## AlGa4InSb6 in P3m1, under uniaxial strain of -4.5% in the [11-20] direction
SOGGA results
lowest optical phonon at the zone centre (negative if imaginary): 24.14 cm⁻¹

## Ga2Ru in Fddd
PET-OMat-S (machine-learned potential) results
lowest optical phonon at the zone centre (negative if imaginary): 70.41 cm⁻¹

## MgCsSbBr6 in P312
HISS results
lowest optical phonon at the zone centre (negative if imaginary): 25.73 cm⁻¹

## WAl in Fd-3m
vdW-DF3-opt1 results
lowest optical phonon at the zone centre (negative if imaginary): 148.3 cm⁻¹

## GaNi3Ba2 in Pmm2
PBEsol results
lowest optical phonon at the zone centre (negative if imaginary): 62.76 cm⁻¹

## NiHf6Ge2 in P-62m, +1% axial strain along [0001] at fixed cross-section
PET-OMAD-S (machine-learned potential) results
lowest optical phonon at the zone centre (negative if imaginary): 90.61 cm⁻¹

## Ti2MgC in R3m
MACE-MPA-0 (machine-learned potential) results
lowest optical phonon at the zone centre (negative if imaginary): 97.28 cm⁻¹

## AlIn2YN4 in Pm
PBEsol results
lowest optical phonon at the zone centre (negative if imaginary): 86.65 cm⁻¹

## CuInSe2 in R-3m, using the YCuSe2 cell parameters
HSE06 results
lowest optical phonon at the zone centre (negative if imaginary): 64.45 cm⁻¹

## HgCu2SiSeS2Te in Cm, under uniaxial strain of -1% in the [100] direction
PBEsol results
lowest optical phonon at the zone centre (negative if imaginary): 25.25 cm⁻¹

## TaNb4CN4 in P-6m2
PET-OMat-S (machine-learned potential) results
lowest optical phonon at the zone centre (negative if imaginary): 90.84 cm⁻¹

## AlInCl6 in C2, -0.5% (001) biaxial strain
r2SCAN+D3(BJ) results
lowest optical phonon at the zone centre (negative if imaginary): 84.52 cm⁻¹